Calculated properties

* RhSi₂ (No. 64): r2SCAN+D3(BJ) (remark: doubtful) density of states within about 0.4 eV of the Fermi energy 0.298 states/eV per atom
* K₂YBiS₄ (No. 10): HISS+SOC calculated largest Eg near the Fermi energy 2.495 eV, calculated ε(lowest unoccupied) − ε(highest occupied) 2.495 eV